According to DFT-r2SCAN, Mg3SrBa3 (space group Cmmm) has a formation enthalpy of -0.01 eV per atom.

According to DFT-r2SCAN, SnRu2Mg (space group Fm-3m) has an average net Bader charge per Mg atom of 1.60 e, an average net Bader charge per Ru atom of -0.99 e and an average net Bader charge per Sn atom of 0.39 e.

According to DFT-r2SCAN, Au2Pd2Ta (space group C2/m) has a volume per atom of 16.1 Å³ per atom.

According to r2SCAN+rVV10, Bi2MgTe4 (space group R-3m) has an energy offset between the first and second valence bands of 0.43 eV.